At the GGA-PBE level, Y2MgNi2 (P4/mbm) shows a density of 5.20 g/cm³, an energy above competing phases of -5 meV/atom, a cohesive energy of 4.26 eV/atom and a states at Fermi level of 0.80 per eV per atom.
At the r2SCAN+U level, MgNb2O6 (P3) shows a density of 5.03 g/cm³. Experiment gives MgNb2O6 (columbite, Pbcn) a density of 5.04 g/cm³.
According to r²SCAN, RbCaCl2F (P4/mmm) has a density of 2.73 g/cm³, an energy above competing phases of 46 meV/atom and a cohesive energy of 4.22 eV/atom.
According to r²SCAN, Mn4O5 (P2/c) has a density of 4.88 g/cm³, an energy above competing phases of 38 meV/atom and a cohesive energy of 5.02 eV/atom.